Simulation summary

## reaction AlH2(Me-amd)* → AlH(Me-amd)* + H* on Ru(0001), Me-amd: N,N'-dimethylacetamidinate
harmonic transition-state theory on RPBE//rev-vdW-DF2 results
log10 of the forward rate coefficient in s⁻¹ at 200 °C: 12.8
log10 of the forward rate coefficient in s⁻¹ at 300 °C: 12.9
log10 of the forward rate coefficient in s⁻¹ at 400 °C: 12.9
base-10 logarithm of the per-site reverse rate constant in s⁻¹ at 300 °C and unit coverages: 13.1
log10 γ at 300 °C, γ = reaction probability per gas-surface collision: 0.0